{"formula": "wurtzite Al0.67Sc0.33N(0001) film sandwiched between two W(110) electrodes under short-circuit boundary conditions", "case": "8 cation planes thick, ordered alloy with zigzag chains of the rarer cation, bcc W strained to fit the film, abrupt single-domain model, with 2/3 N added for each outermost cation at its top interface, polarized away from the top interface", "xc": "PBEsol on r2SCAN+rVV10 geometries", "remark": "not checked against measurements; an electrode reconstructed; includes any change in the interface's reconstruction", "energy change from the stoichiometric interface (relative to N2 at 0 K, uncorrected) [eV per N added]": -0.64}
{"formula": "orthorhombic (Pca2_1) HfO2(001) ferroelectric capacitor with W(110) electrodes at zero bias", "case": "8 cation planes thick, bcc W strained to fit the film, abrupt single-domain model, polarization counted from cubic fluorite, with 1/2 N added for each outermost cation at its top interface, polarized toward the top interface", "xc": "LDA on r2SCAN+rVV10 geometries", "remark": "not checked against measurements; includes any change in the interface's reconstruction", "energy change from the stoichiometric interface (relative to N2 at 0 K, uncorrected) [eV per N added]": -2.45}